First-principles data

- monoclinic zirconium(IV) oxide (P2_1/c), Sr-on-Zr substitution (Sr_Zr), charge -1, spin 1/2, about C1 symmetry, nucleus: O with 1 O at 2.09 Å and 4 Zr at 2.20 to 2.44 Å, 2.09 Å from the atom with the most spin: DD-PBE0 on HSE06 geometries (remark: this charge is never the stable one) isotropic ¹⁷O hyperfine coupling a -75.0 MHz, axial ¹⁷O hyperfine coupling b (A∥ = a + 2b) -67.1 MHz, quadrupole coupling eQVzz/h of ¹⁷O -6.41 MHz, net spin on the atom (in its Voronoi cell) 0.414 electrons
- monoclinic hafnium(IV) oxide (P2_1/c), Sr-Nb pair (Sr_Hf–Nb_Hf), charge -2, spin 1/2, about C1 symmetry, nucleus: O with 1 Hf at 1.98 Å, 1 Nb at 1.99 Å and 1 Sr at 2.43 Å, 1.99 Å from the atom with the most spin: DD-PBE0 on HSE06 geometries isotropic ¹⁷O hyperfine coupling a 3.73 MHz, axial ¹⁷O hyperfine coupling b (A∥ = a + 2b) -5.38 MHz, net spin on the atom (in its Voronoi cell) 0.045 electrons
- corundum (aluminum(III) oxide), Ag interstitial (Ag_i), charge 0, spin 1/2, about C3 symmetry, nucleus: O with 4 Al at 1.80 to 2.00 Å, 4.42 Å from the atom with the most spin, mean of 3 alike: DD-PBE0 on HSE06 geometries (remark: this charge is never the stable one) isotropic ¹⁷O hyperfine coupling a -7.88 MHz, axial ¹⁷O hyperfine coupling b (A∥ = a + 2b) -0.64 MHz, quadrupole coupling eQVzz/h of ¹⁷O -2.35 MHz, net spin on the atom (in its Voronoi cell) 0.004 electrons
- ordered Hf0.5Zr0.5O2 (Pc), Ta-on-Hf substitution (Ta_Hf), polar orthorhombic phase, Hf and Zr in alternate (001) planes, charge -2, spin 1/2, about C1 symmetry, nucleus: O with 1 Hf at 2.06 Å, 2 Zr at 2.07 to 2.51 Å and 1 Ta at 2.10 Å, 2.1 Å from the atom with the most spin: HSE06 (remark: this charge is never the stable one) isotropic ¹⁷O hyperfine coupling a 0.09 MHz, axial ¹⁷O hyperfine coupling b (A∥ = a + 2b) -4.54 MHz, quadrupole coupling eQVzz/h of ¹⁷O -1.32 MHz, field-gradient asymmetry η 0.67, net spin on the atom (in its Voronoi cell) 0.052 electrons, net p spin on the atom (in its PAW sphere) 0.010 electrons
- rutile germanium(IV) oxide (P4_2/mnm), Si-As pair (Si_Ge–As_Ge), charge 0, spin 1/2, about C2v symmetry, nucleus: O with 2 Ge at 1.87 to 1.90 Å and 1 As at 1.95 Å, 1.95 Å from the atom with the most spin, mean of 2 alike: HSE06 (remark: this charge is never the stable one) isotropic ¹⁷O hyperfine coupling a -105 MHz, axial ¹⁷O hyperfine coupling b (A∥ = a + 2b) -16.0 MHz, quadrupole coupling eQVzz/h of ¹⁷O 8.36 MHz, field-gradient asymmetry η 0.07, net spin on the atom (in its Voronoi cell) 0.098 electrons, net s spin on the atom (in its PAW sphere) 0.012 electrons
- rock-salt magnesium monoxide, Ga-Ga pair (Ga_Mg–Ga_Mg), charge +1, spin 1/2, about C2v symmetry, nucleus: O with 1 Ga at 2.03 Å and 5 Mg at 2.12 to 2.20 Å, 3.67 Å from the atom with the most spin, mean of 2 alike: r²SCAN on HSE06 geometries (remark: this charge is never the stable one; in a test radical the isotropic part was over 25% off the all-electron value) isotropic ¹⁷O hyperfine coupling a -11.2 MHz, axial ¹⁷O hyperfine coupling b (A∥ = a + 2b) -0.34 MHz
- A-type lanthanum sesquioxide, O-Ge pair (O_i–Ge_La), charge 0, spin 1/2, about C1 symmetry, nucleus: O with 4 La at 2.31 to 2.62 Å, part of the defect, 5.65 Å from the atom with the most spin: DD-PBE0 on HSE06 geometries (remark: this charge is never the stable one) isotropic ¹⁷O hyperfine coupling a 0.01 MHz, axial ¹⁷O hyperfine coupling b (A∥ = a + 2b) -0.06 MHz, quadrupole coupling eQVzz/h of ¹⁷O -1.50 MHz, net spin on the atom (in its Voronoi cell) 0.000 electrons
- alpha-quartz silicon(IV) oxide, Zr-Hf pair (Zr_Si–Hf_Si), charge -1, spin 1/2, about C1 symmetry, nucleus: O with 1 Si at 1.59 Å and 1 Hf at 1.95 Å, 4.65 Å from the atom with the most spin: DD-PBE0 on HSE06 geometries (remark: a lower, rearranged state exists) isotropic ¹⁷O hyperfine coupling a -19.3 MHz, axial ¹⁷O hyperfine coupling b (A∥ = a + 2b) -2.66 MHz, quadrupole coupling eQVzz/h of ¹⁷O -2.88 MHz, net spin on the atom (in its Voronoi cell) 0.016 electrons
- antiferrodistortive strontium titanium trioxide, Ru-on-Ti substitution (Ru_Ti), charge 0, spin 1, about C1 symmetry, nucleus: O with 1 Ru at 1.94 Å, 1 Ti at 1.99 Å and 2 Sr at 2.68 to 2.69 Å, 1.94 Å from the atom with the most spin: DD-PBE0 on HSE06 geometries (remark: some of the distortion may be the host's own) isotropic ¹⁷O hyperfine coupling a -2.95 MHz, axial ¹⁷O hyperfine coupling b (A∥ = a + 2b) 5.88 MHz, quadrupole coupling eQVzz/h of ¹⁷O -3.24 MHz, net spin on the atom (in its Voronoi cell) 0.148 electrons
- rutile (titanium(IV) oxide), Mg-F pair (Mg_Ti–F_O), charge 0, spin 1/2, about C1 symmetry, nucleus: O with 3 Ti at 1.93 to 2.06 Å, 2.69 Å from the atom with the most spin, mean of 2 alike: HSE06 (remark: this charge is never the stable one) isotropic ¹⁷O hyperfine coupling a -8.58 MHz, axial ¹⁷O hyperfine coupling b (A∥ = a + 2b) -6.41 MHz, quadrupole coupling eQVzz/h of ¹⁷O 1.88 MHz, field-gradient asymmetry η 0.88, net spin on the atom (in its Voronoi cell) 0.036 electrons, net s spin on the atom (in its PAW sphere) 0.001 electrons
- zircon-type hafnium(IV) silicate, Co-on-Hf substitution (Co_Hf), charge -3, spin 1, about C2v symmetry, nucleus: O with 1 Si at 1.63 Å and 2 Hf at 2.05 to 2.38 Å, 4.57 Å from the atom with the most spin, mean of 2 alike: HSE06 isotropic ¹⁷O hyperfine coupling a -1.34 MHz, axial ¹⁷O hyperfine coupling b (A∥ = a + 2b) -0.20 MHz, quadrupole coupling eQVzz/h of ¹⁷O -2.92 MHz, field-gradient asymmetry η 0.53, net spin on the atom (in its Voronoi cell) 0.001 electrons, net p spin on the atom (in its PAW sphere) 0.001 electrons
- monoclinic gallium sesquioxide, Zr-Ca pair (Zr_Ga–Ca_Ga), charge +1, spin 1/2, on the Ga site with 6 O at a mean 2.00 Å and the Ga site with 6 O at a mean 2.00 Å, about C1 symmetry, nucleus: O with 2 Ga at 1.91 to 2.07 Å and 1 Ca at 2.29 Å, with the most spin: r²SCAN on HSE06 geometries (remark: in a test radical the isotropic part was over 25% off the all-electron value) isotropic ¹⁷O hyperfine coupling a -90.7 MHz, axial ¹⁷O hyperfine coupling b (A∥ = a + 2b) -107 MHz
- C-type yttrium sesquioxide, F-Ca pair (F_O–Ca_Y), charge +1, spin 1/2, on the Y site with 6 O at a mean 2.28 Å, about C1 symmetry, nucleus: O with 4 Y at 2.26 to 2.34 Å, 2.86 Å from the atom with the most spin: HSE06 isotropic ¹⁷O hyperfine coupling a -6.84 MHz, axial ¹⁷O hyperfine coupling b (A∥ = a + 2b) -9.74 MHz, quadrupole coupling eQVzz/h of ¹⁷O -1.43 MHz, field-gradient asymmetry η 0.26, net spin on the atom (in its Voronoi cell) 0.056 electrons, net s spin on the atom (in its PAW sphere) 0.001 electrons